First-principles data

B8 barium oxide, at 12 GPa by HSE06 → electron band mass 0.48 m_e; vs expt.: BaO (phase not stated) at ambient pressure: electron mass 0.59 m_e (600 K, Hall mobility)
C$_{4}$H$_{12}$I$_{4}$N$_{2}$ (space group P-1, no. 2), at 3 GPa by HLE17 (remark: doubtful) → electron band mass 1.85 m_e
Cd5 S8 Zn3 (space group Pm, no. 6) by PBEsol → electron band mass 0.13 m_e
CsCu2P (space group I41/amd), at 1 GPa by r2SCAN → electron band mass 0.39 m_e